Simulation summary

Task: estimate the optB88-vdW//rev-vdW-DF2 result for the cyclic adsorbate cyclo[CH(CH2CH3)CH2CH2CH2CH2] on an Ir(211) slab (remark: the same calculation in rev-vdW-DF2 missed its lab check on binding energies).
Answer: harmonic free energy of adsorption at 10 Pa and 200 °C 0.11 eV, harmonic free energy of adsorption at 10 Pa and 300 °C 0.38 eV and harmonic free energy of adsorption at 10 Pa and 400 °C 0.64 eV

Task: estimate the optB88-vdW//rev-vdW-DF2 result for SiHBr3 adsorbed on the Si-terminated TaSi2(10-12) surface (remark: the same calculation in rev-vdW-DF2 missed its lab check on binding energies).
Answer: harmonic free energy of adsorption at 10 Pa and 200 °C 0.67 eV, harmonic free energy of adsorption at 10 Pa and 300 °C 0.93 eV and harmonic free energy of adsorption at 10 Pa and 400 °C 1.18 eV

Q: What does optB88-vdW//rev-vdW-DF2 give for CH3C(CH3)C(CH3)CH3 adsorbed on Ru(10-11) (remark: the same calculation in rev-vdW-DF2 missed its lab check on binding energies)?
A: The harmonic free energy of adsorption at 10 Pa and 200 °C is -0.09 eV, the harmonic free energy of adsorption at 10 Pa and 300 °C is 0.20 eV and the harmonic free energy of adsorption at 10 Pa and 400 °C is 0.49 eV.

Q: What does optB88-vdW//rev-vdW-DF2 give for SiH3CH3 on Mo(110) (remark: the same calculation in rev-vdW-DF2 missed its lab check on binding energies; some starts fell apart, so it may be short-lived)?
A: The harmonic free energy of adsorption at 10 Pa and 200 °C is -0.70 eV, the harmonic free energy of adsorption at 10 Pa and 300 °C is -0.45 eV and the harmonic free energy of adsorption at 10 Pa and 400 °C is -0.20 eV.

Task: estimate the rev-vdW-DF2 result for NiCl2 adsorbed on the Si-terminated NiSi2(111) surface (remark: this method missed its lab check on binding energies).
Answer: harmonic free energy of adsorption at 10 Pa and 200 °C -1.93 eV, harmonic free energy of adsorption at 10 Pa and 300 °C -1.68 eV and harmonic free energy of adsorption at 10 Pa and 400 °C -1.43 eV

Q: What does r2SCAN+rVV10//rev-vdW-DF2 give for CH3CH2CH3 adsorbed on Si-terminated HfSi(210) (axes b < c < a) (remark: the same calculation in rev-vdW-DF2 missed its lab check on binding energies)?
A: The harmonic free energy of adsorption at 10 Pa and 200 °C is 0.57 eV, the harmonic free energy of adsorption at 10 Pa and 300 °C is 0.80 eV and the harmonic free energy of adsorption at 10 Pa and 400 °C is 1.02 eV.

Task: estimate the optB88-vdW//rev-vdW-DF2 result for AlH2(Me-amd) adsorbed on Al-terminated θ-CuAl2(001) (Me-amd: N,N'-dimethylacetamidinate) (remark: the same calculation in rev-vdW-DF2 missed its lab check on binding energies).
Answer: harmonic free energy of adsorption at 10 Pa and 200 °C -0.50 eV, harmonic free energy of adsorption at 10 Pa and 300 °C -0.15 eV and harmonic free energy of adsorption at 10 Pa and 400 °C 0.20 eV

Task: estimate the r2SCAN+rVV10//rev-vdW-DF2 result for RuH2(PF3)4 adsorbed on the Al-terminated RuAl(100) surface (remark: the same calculation in rev-vdW-DF2 missed its lab check on binding energies; some starts fell apart, so it may be short-lived).
Answer: harmonic free energy of adsorption at 10 Pa and 200 °C 0.68 eV, harmonic free energy of adsorption at 10 Pa and 300 °C 0.96 eV and harmonic free energy of adsorption at 10 Pa and 400 °C 1.24 eV

Task: estimate the r2SCAN+rVV10//rev-vdW-DF2 result for W(CO)6 on W(110) (remark: the same calculation in rev-vdW-DF2 missed its lab check on binding energies).
Answer: harmonic free energy of adsorption at 10 Pa and 200 °C 0.76 eV, harmonic free energy of adsorption at 10 Pa and 300 °C 1.02 eV and harmonic free energy of adsorption at 10 Pa and 400 °C 1.28 eV

Q: What does RPBE//rev-vdW-DF2 give for BH2Cl on Ni(111) (remark: the same calculation in rev-vdW-DF2 missed its lab check on binding energies)?
A: The harmonic free energy of adsorption at 10 Pa and 200 °C is 0.20 eV, the harmonic free energy of adsorption at 10 Pa and 300 °C is 0.46 eV and the harmonic free energy of adsorption at 10 Pa and 400 °C is 0.72 eV.

Task: estimate the rev-vdW-DF2 result for MoOI4 adsorbed on tetragonal MoSi2(110) with mixed Mo/Si termination (remark: this method missed its lab check on binding energies).
Answer: harmonic free energy of adsorption at 10 Pa and 200 °C -4.97 eV, harmonic free energy of adsorption at 10 Pa and 300 °C -4.66 eV and harmonic free energy of adsorption at 10 Pa and 400 °C -4.35 eV

Q: What does r2SCAN+rVV10//rev-vdW-DF2 give for CH3CH(CH3)NC(CH3)NC(CH3)CH3 on the Al/Ni-terminated (110) surface of NiAl (remark: the same calculation in rev-vdW-DF2 missed its lab check on binding energies)?
A: The harmonic free energy of adsorption at 10 Pa and 200 °C is -0.30 eV, the harmonic free energy of adsorption at 10 Pa and 300 °C is 0.04 eV and the harmonic free energy of adsorption at 10 Pa and 400 °C is 0.38 eV.

Q: What does r2SCAN+rVV10//rev-vdW-DF2 give for cyclo[CH2CH2CH2CH2CHCH]* on Si-terminated Mo5Si3(110) (remark: the same calculation in rev-vdW-DF2 missed its lab check on binding energies)?
A: The harmonic free energy of adsorption at 10 Pa and 200 °C is -0.23 eV, the harmonic free energy of adsorption at 10 Pa and 300 °C is 0.05 eV and the harmonic free energy of adsorption at 10 Pa and 400 °C is 0.33 eV.

Task: estimate the rev-vdW-DF2 result for AlI3 adsorbed on the Al-terminated Al3Ta(110) surface (remark: this method missed its lab check on binding energies).
Answer: harmonic free energy of adsorption at 10 Pa and 200 °C -1.32 eV, harmonic free energy of adsorption at 10 Pa and 300 °C -1.05 eV and harmonic free energy of adsorption at 10 Pa and 400 °C -0.79 eV

Task: estimate the r2SCAN+rVV10//rev-vdW-DF2 result for CH3CHCH2 on the silicon-terminated PtSi(011) surface, Miller index referred to axes b < a < c (remark: the same calculation in rev-vdW-DF2 missed its lab check on binding energies).
Answer: harmonic free energy of adsorption at 10 Pa and 200 °C -0.69 eV, harmonic free energy of adsorption at 10 Pa and 300 °C -0.41 eV and harmonic free energy of adsorption at 10 Pa and 400 °C -0.14 eV

Q: What does r2SCAN+rVV10//rev-vdW-DF2 give for Ir(acac)(CO)2 adsorbed on Al/Ir-terminated IrAl(110) (acac: acetylacetonate) (remark: the same calculation in rev-vdW-DF2 missed its lab check on binding energies)?
A: The harmonic free energy of adsorption at 10 Pa and 200 °C is -1.66 eV, the harmonic free energy of adsorption at 10 Pa and 300 °C is -1.36 eV and the harmonic free energy of adsorption at 10 Pa and 400 °C is -1.06 eV.